| compound | space group | functional | remark | magnetization M [μB per atom] |
|---|---|---|---|---|
| Ni$_6$SnTe$_2$ | I4mm | DFT-r2SCAN | the magnetic order is undecided | 0.02 |